First-principles data

a-SiO2 (4.1 OH/nm²), reaction O-[C3H9Si]* + Hf(MeCp)2Me2 → O-Hf(MeCp)2Me* + [C3H9Si]Me (Hf(MeCp)2Me2 = dimethylbis(methylcyclopentadienyl)hafnium) at a full inhibitor layer of (dimethylamino)trimethylsilane (bound by SiMe3(NMe2) + H* → SiC3H9* + C2H7N; 2.8 per nm²), slab cell with a surface area of 1.45 nm² / r2SCAN+rVV10 (remark: not checked against measurements; a higher saddle may lie on the way; one patch of a glass that a learned potential made; the slab has a lower form) / apparent activation energy relative to the separated reactants: 2.51 eV / transition-state energy relative to the adsorbed state: 3.15 eV
Si(100)-(2×1):H,NH2 with one of each on every dimer and all NH2 along the same edge of the row, surface Si atom (bonded to N and 2 Si, and to O of the adsorbate; 1.8 Å below the adsorbate-free surface's top heavy atom) beside reacted MoO2Cl2 (split into Cl2MoO (on N) and O (on Si)), coverage = 0.85/nm2 / HSE06 ΔSCF on r2SCAN+rVV10 geometries (remark: its lab check passed, but had no case like this; other products may be lower) / E_B(Si 2p3/2) (adsorbate-free surface E_vac = 0, calibrated to one experimental line): 104.92 eV / Si 2p3/2 relative binding energy (substrate line set to zero): 1.56 eV
surface reaction IrH(PF3)4(ads) + H(ads) → Ir(PF3)4(ads) + H2(ads) on Si-terminated IrSi(011) (lattice parameters b < a < c) / harmonic transition-state theory on optB88-vdW//rev-vdW-DF2 (remark: the same calculation in rev-vdW-DF2 missed its lab check on barriers) / log10 of the forward rate constant in site⁻¹ s⁻¹ at 200 °C and unit coverages: 3.0 / log10 of the forward rate constant in site⁻¹ s⁻¹ at 300 °C and unit coverages: 4.7 / log10 of the forward rate constant in site⁻¹ s⁻¹ at 400 °C and unit coverages: 6.0 / 300 °C reverse rate constant per site at unit coverages, log10(k/s⁻¹): 3.6
reaction TiH(N(CH3)2)2Cl* + H* → Ti(N(CH3)2)2Cl* + H2* on Al-terminated Al3Ti(110) / optB88-vdW//rev-vdW-DF2 (remark: this method puts whole depositions too far uphill) / ΔE of reaction with adsorbates at infinite separation: 0.51 eV
bare Ru(0001), Ta atom (in C8H24N4Ta; bonded to 4 N, and to 3 Ru of the surface) of the adsorbed product of the step Ta(NMe2)5 → Ta(NMe2)4* + NMe2*, coverage 0.99 per nm² / r2SCAN+rVV10 (remark: the product may have lower forms) / smallest bond length d(Ta–N): 2.08 Å / maximum Ta–N bond length: 2.11 Å / min. Ta-Ru bond length (to surface): 2.65 Å / longest adsorbate–surface Ta–Ru bond: 2.77 Å / vertical offset Δz from the highest non-H atom of the pre-adsorption surface: 2.3 Å
the aqueous cleavage of the Ti-N bond of Ti(OH)3-NHTi(OH)3 (a cluster model of the oxidised surface of a nitride of Ti) by HF2⁻, 3 further explicit waters, etchant at 1 mol/L, a path on which the metal first binds the new group / PBE0-D3(BJ)/SMD//B3LYP-D4 (remark: this method missed its lab check; the metal has fewer neighbors than in many solids, so may react far more easily than its film; the metal may hold too few waters; ωB97M-V's barriers on metals are below measured ones; forms with a further bridge, which can be much lower, were left out) / Gibbs free energy barrier at 25 °C (largest rise from the reactants or any preceding minimum): 32.0 kJ/mol / log10 of the pseudo-first-order Eyring rate constant per bond in s⁻¹ at 25 °C and 1 mol/L etchant: 7.2
HfF4 (100) surface, reaction Hf* + 4 F* + CH4(g) → Hf vacancy + HfF3(CH3)(g) + HF(g) at a top Hf atom (originally bonded to 6 F), A = 1.52 nm² per surface cell / RPBE//r2SCAN+rVV10 (remark: r2SCAN+rVV10 missed its lab check on which materials etch) / overall ΔE per removed atom: 3.00 eV
single Ag atom adsorbed on a suspended h-BN monolayer / DFT-HSE06 (remark: the electrons may not be bound; such values missed their lab check) / acceptor ionization energy (-/0): 4.88 eV / charge-state transition energy E(0/-1) on the absolute vacuum scale: -1.69 eV
MoO2I on Si-terminated h-MoSi2(10-11) / optB88-vdW//rev-vdW-DF2 (remark: the same calculation in rev-vdW-DF2 missed its lab check) / adsorption energy E_ads (negative = bound): -4.94 eV / formation energy relative to Mo(s), HI(g), H2O(g) and H2(g): -3.50 eV
gaseous PtCl(CO)⁺, singlet, cation of: carbonylchloroplatinum / r2SCAN-D4//ωB97X-D3(BJ) / ΔE_elec(triplet − singlet): 0.51 eV
pristine AlN (10-10) facet, C atom (in CH3; bonded to 3 H, and to Al of the surface) of reacted SiHMe3 (split into C2H7Si (on Al and N) and CH3 (on Al)), coverage = 1.08/nm2 / r2SCAN on r2SCAN+rVV10 geometries (remark: other products may be lower) / initial-state Bader charge of C (no core hole): -0.71 e / final-state partial charge on C from Bader analysis, including the charge of the core hole: -1.37 e / number of electrons gained by the adsorbate on core-hole formation from Bader analysis, which overestimates the charge transfer: 0.17
interstitial O in amorphous InGaZnO4 of low density (5.24 g/cm³), at a site where it rests at charge 0 as a peroxide ion, with O bonded to Ga at 1.99 Å, In at 2.21 Å, and O bonded to Zn at 2.07 Å, In at 2.25 Å, Zn at 2.29 Å, Fermi level at the conduction band minimum, against ½O2 / DFT-HSE06 (remark: a learned potential made the glass; not checked against measurements, and a related check on crystals missed; one site in one model) / formation energy at charge 0: 0.81 eV
α-Al2O3, F_O–N_O complex, most stable geometry for each charge state / DFT-HSE06 (remark: the supercell may bias an open shell's anisotropy; not checked against measurements) / change in defect formation energy at -1.5% volumetric strain under hydrostatic deformation, charge state +1, Fermi level at the VBM: 97 meV / change in defect formation energy at +1.5% volumetric strain under hydrostatic deformation, charge state +1, Fermi level at the VBM: -97 meV / formation energy at -2% (001) biaxial strain relative to the unstrained crystal, charge state +1, Fermi level at the valence band maximum: 249 meV / formation energy at +2% (001) biaxial strain relative to the unstrained crystal, charge state +1, Fermi level at the valence band maximum: -60 meV / change in defect formation energy at -1% strain under uniaxial stress along [100] for charge state +1, most favorable orientation, Fermi level at the VBM: 20 meV / change in defect formation energy at +1% strain under uniaxial stress along [100] for charge state +1, most favorable orientation, Fermi level at the VBM: -56 meV
breaking of the Ge-Si bond in a cluster model of SiGe, GeH(GeH3)2-SiH3, on reaction with HF in the aqueous phase, 1 M etchant, +3 explicit H2O, direct reaction, no adduct formed / PBE0-D3(BJ)/SMD//B3LYP-D4 (remark: this method missed its lab check; ωB97M-V's barriers for Ge and SiGe are far above those from measured etch rates) / Gibbs free energy barrier at 25 °C (largest rise from the reactants or any preceding minimum): 196.9 kJ/mol / log10 of the pseudo-first-order Eyring rate constant per bond in s⁻¹ at 25 °C and 1 mol/L etchant: -21.7
bare W(110) surface, reaction C3H9Si* + H2O → C3H10OSi + H* at a full inhibitor layer of chlorotrimethylsilane (bound by SiMe3Cl → SiC3H9* + Cl*; 2.0 per nm²), supercell area 1.48 nm², p_gas = 10 Pa / transition-state theory on rev-vdW-DF2//r2SCAN+rVV10 (remark: r2SCAN+rVV10 missed its lab check on layers' densities and losses; with estimated vibrations) / E_A (Arrhenius) for volatile product desorption at 250 °C: 1.07 eV / base-10 logarithm of the product desorption rate constant in s⁻¹ at 250 °C: 10.3
substitutional Co on the Cu sublattice at the Σ5 (310)/[001] STGB in θ-CuAl2, areal solute density 1/0.91 nm⁻² / DFT-r2SCAN (remark: not checked against measurements) / effect of solute on work of separation, per solute atom, Rice-Wang (positive = cohesion-enhancing, negative = embrittling), ground-state solute site on either fracture surface: 0.06 eV / change in work of separation per unit area (solute at its most stable site on either fracture surface): 0.01 J m-2 / E_seg^FS (substitutional in bulk CuAl2 → lowest-energy site on either fracture surface, negative = bound): -0.03 eV
gaseous Si(CH2Ph)Cl3, name: (benzyl)trichlorosilane / binary-encounter-Bethe (BEB) theory on Hartree-Fock orbitals with an ωB97M-V threshold (remark: not checked against measurements) / maximum total electron-impact ionization cross section: 25.8 Å² / E(σ_max) for electron-impact ionization: 74 eV
gaseous TaCl4(StBu), name: (tert-butanethiolato)tetrachlorotantalum / ωB97M-V//ωB97X-D3(BJ) / Ta 5d contribution to the orbital occupied by the extra electron at the optimized anion geometry: 68 % / Cl 3p contribution to the orbital occupied by the extra electron at the optimized anion geometry: 18 % / excess-electron orbital weight outside the occupied free-atom shells (relaxed anion): 8 % / rms radius of the anion orbital holding the extra electron after geometry relaxation: 1.8 Å
interstitial H near the interface of SiO2 on Si(001) under 1.5% biaxial compression, site in a-SiO2 at 5.7 Å from interface no. 1, bound to 1 O in the +1 state and to 1 Si in the -1 state / DFT-HSE06 (remark: one site in one model) / total spin magnetisation in charge state 0: 1 μB / IAO atomic charge of H for the defect in charge state 0: 0.01 e / highest Hirshfeld atomic spin density, on H, q = 0: 0.76 μB
AlMe2Cl adsorbed on bare TiN(111), ending in Ti, coverage 1.08 per nm², intact / vdW-DF2 (remark: the same calculation in r2SCAN+rVV10 missed its lab check; the program warned about an electronic state; may include a change of the slab's magnetic state; at best metastable, as a reacted form is lower in r2SCAN+rVV10) / adsorption energy relative to half a free dimethylaluminum chloride molecule, [AlMe2Cl]2: -0.80 eV
isolated neutral He–Ir atom pair, lowest-energy state found, classical scattering from the repulsive branch, as a function of c.m. collision energy / scalar-relativistic r2SCAN (remark: not checked against measurements) / MTCS at 100 eV: 1.67 Å² / MTCS at 300 eV: 0.906 Å² / MTCS at 1000 eV: 0.398 Å² / MTCS at 3000 eV: 0.160 Å²
the gas-phase reaction Ga(iPr-amd)3 + H2O → Ga(OH)(iPr-amd)2 + HiPr-amd, iPr-amd: N,N'-diisopropylacetamidinato / transition-state theory on PBE0-D3(BJ) (remark: not checked against measurements; the barrier from the reactants' complex may be much higher) / log10 of the pseudo-first-order rate coefficient (s⁻¹) at 200 °C under 100 Pa of the co-reactant: -1.7 / log10 of the pseudo-first-order rate coefficient (s⁻¹) at 300 °C under 100 Pa of the co-reactant: -1.1 / log10 of the pseudo-first-order rate coefficient (s⁻¹) at 400 °C under 100 Pa of the co-reactant: -0.7
CoSi2 (Fm-3m), CaF2-type, under pure shear stress on (001) along [110] / DFT-r2SCAN (remark: the structure may change to another form before the highest stress; past the first instability in r2SCAN) / ρv² of the slowest elastic wave under 14.9% shear strain: -13.4 GPa / ρv² of the slowest elastic wave under 21% shear strain: -8.0 GPa / ρv² of the slowest elastic wave under 35% shear strain: -41.7 GPa
HfO2 (Pca21), Ag_Hf / G0W0@r2SCAN + r2SCAN relaxation energies (remark: less sure for a partly filled d or f shell; the host's gap may be too narrow; not converged with the cell's size; not checked against measurements) / acceptor ionization energy (-/0): 1.19 eV / trap level E_t − E_v (2-/-): 1.90 eV / trap level E_t − E_v (3-/2-): 3.00 eV